Calculated properties

Q: What does r²SCAN on r²SCAN+rVV10 geometries give for a freestanding rutile-type SnO<sub>2</sub> (P42/mnm) nanosheet with (100) faces and a thickness of 6 cation layers (2×1 in-plane cell, NH takes the place of 2 of the oxygen atoms per 30 Å² of each surface) (remark: not checked against measurements; sensitive to the arrangement of H)?
A: The magnitude of the difference between its faces' vacuum levels is 1.05 eV.

Q: What does ωB97M-V//ωB97X-D3(BJ) give for the gas-phase dissociation InMe(OAc)⁻ → In(OAc)⁻ + CH3 (remark: not checked against measurements)?
A: The dissociation energy at 0 K is 2.35 eV.

Q: What does LC-ωPBE-D3(BJ)/SMD//B3LYP-D4 give for NH<sub>3</sub>-promoted Si–N hydrolysis of the silicon nitride model cluster Si(NHSiH<sub>3</sub>)<sub>2</sub>(OH)-NHSiH<sub>3</sub> in water (explicit solvation by 3 further H2O, 1 mol dm⁻³ etchant, by an associative mechanism) (remark: this method missed its lab check; ωB97M-V's Si-N barriers are far below those from measured etch rates)?
A: The Gibbs energy barrier at 25 °C (largest rise from the reactants or any minimum reached first) is 67.9 kJ/mol and the log10 of the Eyring rate per bond in s⁻¹ (25 °C, 1 mol/L of etchant) is 0.9.

Task: estimate the r²SCAN+rVV10 result for AlN, layered hexagonal, buckling suppressed by constraint, Gd dopant on 8.33% of cation sites (pinned to the wurtzite polymorph's (0001) surface mesh, biaxial in-plane strain of +1%, cation disorder from a single Al<sub>44</sub>Gd<sub>4</sub>N<sub>48</sub> SQS) (remark: not checked against measurements).
Answer: lattice constant a 3.200 Å and lattice constant c 4.498 Å